Calculated properties

LaCoSi3 (space group I4mm) by r2SCAN -> square root of the mean-square Fermi velocity 0.50 ×10⁶ m/s, ω_log 25 meV, λ-weighted rms phonon frequency √⟨ω²⟩ 29 meV, electron-phonon coupling constant λ times mean square phonon energy 330 meV², phonon energy at which the cumulative electron-phonon coupling λ(ω) reaches half its total 25 meV, highest phonon energy ħω_max 45 meV
ThCoGa (space group P-62m) by PBEsol with spin–orbit coupling -> square root of the mean-square Fermi velocity 0.31 ×10⁶ m/s, ω_log 13 meV, λ-weighted rms phonon frequency √⟨ω²⟩ 15 meV, electron-phonon coupling constant λ times mean square phonon energy 88 meV², phonon energy at which the cumulative electron-phonon coupling λ(ω) reaches half its total 14 meV, highest phonon energy ħω_max 31 meV
NaZr2AsTe2 (space group R-3m) by PBEsol with spin–orbit coupling -> square root of the mean-square Fermi velocity 0.48 ×10⁶ m/s, ω_log 13 meV, λ-weighted rms phonon frequency √⟨ω²⟩ 16 meV, electron-phonon coupling constant λ times mean square phonon energy 120 meV², phonon energy at which the cumulative electron-phonon coupling λ(ω) reaches half its total 12 meV, highest phonon energy ħω_max 33 meV
Ge2 Hf3 (space group P4/mbm, #127) by r2SCAN -> square root of the mean-square Fermi velocity 0.36 ×10⁶ m/s, ω_log 14 meV, λ-weighted rms phonon frequency √⟨ω²⟩ 17 meV, electron-phonon coupling constant λ times mean square phonon energy 140 meV², phonon energy at which the cumulative electron-phonon coupling λ(ω) reaches half its total 14 meV, highest phonon energy ħω_max 30 meV
Pd3 S8 (space group R-3, #148) by r2SCAN -> square root of the mean-square Fermi velocity 0.51 ×10⁶ m/s, ω_log 18 meV, λ-weighted rms phonon frequency √⟨ω²⟩ 26 meV, electron-phonon coupling constant λ times mean square phonon energy 300 meV², phonon energy at which the cumulative electron-phonon coupling λ(ω) reaches half its total 20 meV, highest phonon energy ħω_max 65 meV
Al1 Ni2 Tb2 (space group Immm, #71) by r2SCAN -> square root of the mean-square Fermi velocity 0.44 ×10⁶ m/s, ω_log 13 meV, λ-weighted rms phonon frequency √⟨ω²⟩ 16 meV, electron-phonon coupling constant λ times mean square phonon energy 100 meV², phonon energy at which the cumulative electron-phonon coupling λ(ω) reaches half its total 14 meV, highest phonon energy ħω_max 37 meV
D019 WIr3 (space group P63/mmc) by r2SCAN -> square root of the mean-square Fermi velocity 0.52 ×10⁶ m/s, ω_log 18 meV, λ-weighted rms phonon frequency √⟨ω²⟩ 19 meV, electron-phonon coupling constant λ times mean square phonon energy 150 meV², phonon energy at which the cumulative electron-phonon coupling λ(ω) reaches half its total 19 meV, highest phonon energy ħω_max 26 meV
Cu4 Ru1 Y5 (space group P4/mmm, #123) by r2SCAN -> square root of the mean-square Fermi velocity 0.49 ×10⁶ m/s, ω_log 11 meV, λ-weighted rms phonon frequency √⟨ω²⟩ 13 meV, electron-phonon coupling constant λ times mean square phonon energy 74 meV², phonon energy at which the cumulative electron-phonon coupling λ(ω) reaches half its total 11 meV, highest phonon energy ħω_max 25 meV
gold diantimonide (space group Pa-3, #205) by r2SCAN -> square root of the mean-square Fermi velocity 0.79 ×10⁶ m/s, ω_log 8.4 meV, λ-weighted rms phonon frequency √⟨ω²⟩ 11 meV, electron-phonon coupling constant λ times mean square phonon energy 46 meV², phonon energy at which the cumulative electron-phonon coupling λ(ω) reaches half its total 7.4 meV, highest phonon energy ħω_max 20 meV
Sc6Rh7Al16 (space group Fm-3m) by r2SCAN -> square root of the mean-square Fermi velocity 0.28 ×10⁶ m/s, ω_log 15 meV, λ-weighted rms phonon frequency √⟨ω²⟩ 21 meV, electron-phonon coupling constant λ times mean square phonon energy 170 meV², phonon energy at which the cumulative electron-phonon coupling λ(ω) reaches half its total 15 meV, highest phonon energy ħω_max 49 meV
Al4 Pd1 Pt3 Sr2 (space group P-4m2, #115) by PBEsol with spin–orbit coupling -> square root of the mean-square Fermi velocity 0.51 ×10⁶ m/s, ω_log 9.9 meV, λ-weighted rms phonon frequency √⟨ω²⟩ 17 meV, electron-phonon coupling constant λ times mean square phonon energy 120 meV², phonon energy at which the cumulative electron-phonon coupling λ(ω) reaches half its total 9.3 meV, highest phonon energy ħω_max 39 meV
rocksalt lanthanum antimonide (space group Fm-3m, #225) by PBEsol with spin–orbit coupling -> square root of the mean-square Fermi velocity 0.47 ×10⁶ m/s, D(EF) including both spins 0.15 per eV per atom, total e–ph coupling constant 0.09, electron–phonon transport coupling constant λtr 0.10, phonon energy at which the cumulative transport electron-phonon coupling reaches half its total 16 meV, energy below which phonons contribute half of the electrical resistivity at 77 K 16 meV